Simulation summary

Task: estimate the DFT-LDA result for O2S2Sc3 [R-3m].
Answer: μ_s (repulsion due to spin fluctuations) 0.16